At the r²SCAN level, Sc₂V₂Ge₂C (I4/mmm) shows a volume of 16 Å³/atom.
At the r²SCAN level, Rh₂IrPt₉ (P4/mmm) shows a volume of 15 Å³/atom.
According to r²SCAN, silver sulphide (Ag₂S) (P2₁2₁2₁) has a reflectance (450 nm) of 38 %, a reflectance (550 nm) of 36 %, a reflectance (633 nm) of 33 % and a reflectance (650 nm) of 33 %.
At the r²SCAN level, Nb3W2Mo (Cmmm) shows a permittivity at 633 nm (ε1) of -4.3 and a permittivity at 633 nm (ε2) of 19.
At the r2SCAN+rVV10 level, NaBaLaBr6 (P-31c) shows an energy above hull of 87 meV/atom, a cohesive energy of 4.02 eV/atom and a density of 3.87 g/cm³.
According to r2SCAN+rVV10 shifted to the HSE06 gap, KAgCl2 (P21/c) has a refractive index at 589 nm (at 44° from a) of 1.77, a refractive index at 589 nm (along b) of 1.82 and a refractive index at 589 nm (at 30° from c) of 1.83.
According to r²SCAN, Mn₂Ni₃Si (P6₃/mmc) has an interband ε2 (0.5 eV) of 66, an interband ε2 (0.75 eV) of 49, an interband ε2 (1 eV) of 39, an interband ε2 (1.25 eV) of 42, an interband ε2 (1.5 eV) of 39 and an interband ε2 (2 eV) of 19.
At the r²SCAN level, ZrAu (P4/nmm) shows a states at the Fermi level per eV per atom of its element (Zr 4d) of 0.65 and a states at the Fermi level per eV per atom of its element (Au 5d) of 0.048.
At the r2SCAN shifted to the HSE06 gap level, TbBS₃ (Pna2₁) (remark: 4f levels left out) shows an onset of direct absorption at 1 per μm of 3.37 eV, a computed onset above band gap of 0.06 eV, an onset of direct absorption at 10 per μm of 3.42 eV, a direct absorption at 589 nm of 0.00 per μm and an efficiency of an ideal solar cell 0.5 μm thick by direct absorption of 1.9 %.
At the r2SCAN+rVV10 level, SrAlSb (Pnma) shows a nearest neighbours (Al–Al) of 2.73 Å, a nearest neighbours (Al–Sb) of 2.76 Å and a nearest neighbours (Sr–Sb) of 3.26 Å.
At the r2SCAN with spin–orbit coupling level, As₂Se₂S (C2/m) shows a r2SCAN gap with the coupling of 0.85 eV. Measurements on As2Se2S (amorphous) find an optical gap of 1.62 eV (298 K, photon energy where absorption coefficient is about 8 cm-1, optical transmission).
According to r²SCAN, La₂Pd₂Zn₁₅ (R3̄m) has a states at the Fermi level per eV per atom of its element (La 5d) of 1.05, a states at the Fermi level per eV per atom of its element (La 4f) of 0.097, a states at the Fermi level per eV per atom of its element (Pd 4d) of 0.19 and a states at the Fermi level per eV per atom of its element (Zn 3d) of 0.009.